Computed values

PBEsol predicts that the (11-20) surface of CoCu3 (space group R-3m) (7.5 Å film) has an average nearest-neighbor distance of 2.405 Å, a height difference between the highest and lowest nuclei in the film of 6.172 Å and a closest atom–atom distance of 2.281 Å.
PBE+D3(BJ) gives a freestanding sheet of ordered In₀.₅Ga₀.₅S₀.₅Se₀.₅ (space group R3m) (3 layers) an average nearest-neighbor distance of 2.513 Å, a distance between the outermost atomic planes of 21.18 Å and a mean layer spacing of 8.069 Å.
PBEsol predicts that the (110) AuIn₄ surface (space group Ccce) (11.1 Å film) has an average nearest-neighbor distance of 2.785 Å, a height difference between the highest and lowest nuclei in the film of 10.21 Å and a closest atom–atom distance of 2.742 Å.
PBEsol predicts that the (110) zincblende GaBi surface (space group F4̄3m) (9.0 Å film) has an average nearest-neighbor distance of 2.730 Å, a height difference between the highest and lowest nuclei in the film of 7.337 Å and a closest atom–atom distance of 2.720 Å.
PBEsol gives the (010) surface of CoPtNiAl3 (space group Amm2) (4.1 Å film) an average nearest-neighbor distance of 2.491 Å, a height difference between the highest and lowest nuclei in the film of 2.285 Å and a closest atom–atom distance of 2.440 Å.
r2SCAN gives the (101) gamma TiAl surface (4.6 Å film) an average nearest-neighbor distance of 2.760 Å, a height difference between the highest and lowest nuclei in the film of 2.366 Å and a closest atom–atom distance of 2.706 Å.
r2SCAN predicts that a freestanding sheet of InBiSb₄Se₆Te₃ has an average nearest-neighbor distance of 2.818 Å, a distance between the outermost atomic planes of 7.213 Å, an a-axis length of 4.138 Å, a b lattice parameter of 21.52 Å, an avg. distance from Bi to its 6 NNs of 3.050 Å and an avg. distance from In to its 6 NNs of 2.922 Å.
PBE predicts that the (11-20) surface of TiNb2MoN4 (space group P-6m2) (7.3 Å film) has an average nearest-neighbor distance of 2.088 Å, a height difference between the highest and lowest nuclei in the film of 5.586 Å and a closest atom–atom distance of 1.943 Å.
PBE+D3(BJ) gives a freestanding sheet of WSTe (space group R3m) (3 layers) an average nearest-neighbor distance of 2.522 Å, a distance between the outermost atomic planes of 16.24 Å and a mean layer spacing of 6.415 Å.
PBE gives the (110) C1b NiMnSb surface (4.2 Å film) an average nearest-neighbor distance of 2.431 Å, a height difference between the highest and lowest nuclei in the film of 2.350 Å and a closest atom–atom distance of 2.372 Å.
PBEsol gives a (110) slab of WSi₂ (about 11 Å thick, with Nb for the outermost W) an average nearest-neighbor distance of 2.580 Å, a distance between the outermost atomic planes of 9.156 Å and a first-neighbor distance from a substitutional site to the film's host atoms of 2.604 Å.
PBE predicts that the (112̄0) KCaCO₃F surface (space group P6̄m2) (5.2 Å film) has an average nearest-neighbor distance of 1.792 Å, a height difference between the highest and lowest nuclei in the film of 4.460 Å and a closest atom–atom distance of 1.265 Å.
PBEsol predicts that the (0001) phenacite-type Ge₃N₄ surface (6.2 Å film) has an average nearest-neighbor distance of 1.783 Å, a height difference between the highest and lowest nuclei in the film of 5.259 Å and a closest atom–atom distance of 1.732 Å.
PBEsol predicts that a (101̄0) slab of KSnAs (about 7 Å thick, with P for the outermost As) has an average nearest-neighbor distance of 2.801 Å, a distance between the outermost atomic planes of 6.145 Å and a first-neighbor distance from a substitutional site to the film's host atoms of 2.600 Å.
PBEsol gives the (100) TiCrO₄ surface (space group Cmmm) (12.7 Å film) an average nearest-neighbor distance of 1.832 Å, a height difference between the highest and lowest nuclei in the film of 12.28 Å and a closest atom–atom distance of 1.746 Å.
r2SCAN predicts that the (101̄0) Ag₃In surface (space group P3̄m1) (7.8 Å film) has an average nearest-neighbor distance of 2.863 Å, a height difference between the highest and lowest nuclei in the film of 6.088 Å and a closest atom–atom distance of 2.851 Å.
LDA gives the (11-20) surface of SnSi2CGe2 (space group P3m1) (5.6 Å film) an average nearest-neighbor distance of 2.166 Å, a height difference between the highest and lowest nuclei in the film of 4.759 Å and a closest atom–atom distance of 1.773 Å.
LDA predicts that the (11-20) surface of MgTiB4 (space group P6/mmm) (6.0 Å film) has an average nearest-neighbor distance of 1.891 Å, a height difference between the highest and lowest nuclei in the film of 4.857 Å and a closest atom–atom distance of 1.597 Å.
PBEsol gives the (11-20) surface of W2MoN3 (space group P-6m2) (4.3 Å film) an average nearest-neighbor distance of 2.077 Å, a height difference between the highest and lowest nuclei in the film of 2.685 Å and a closest atom–atom distance of 2.038 Å.
r2SCAN gives the (110) Li₂SiO₃ surface (space group Cmc2₁) (4.7 Å film) an average nearest-neighbor distance of 1.684 Å, a height difference between the highest and lowest nuclei in the film of 4.742 Å and a closest atom–atom distance of 1.573 Å.
PBEsol predicts that a (100) slab of Al₃P₂As (about 8 Å thick ({110} on the underlying cubic axes), with Sb for the outermost As) has an average nearest-neighbor distance of 2.363 Å, a distance between the outermost atomic planes of 7.101 Å and a first-neighbor distance from a substitutional site to the film's host atoms of 2.621 Å.
PBEsol predicts that the (11-20) surface of Co2NiSi6 (space group P-3m1) (3.8 Å film) has an average nearest-neighbor distance of 2.271 Å, a height difference between the highest and lowest nuclei in the film of 2.081 Å and a closest atom–atom distance of 2.252 Å.
PBE predicts that the (112̄0) In₃NAsSb surface (space group P3m1) (6.3 Å film) has an average nearest-neighbor distance of 2.454 Å, a height difference between the highest and lowest nuclei in the film of 5.317 Å and a closest atom–atom distance of 2.111 Å.
PBE gives the (010) VSn₂ surface (space group Fddd) (9.5 Å film) an average nearest-neighbor distance of 2.653 Å, a height difference between the highest and lowest nuclei in the film of 8.391 Å and a closest atom–atom distance of 2.426 Å.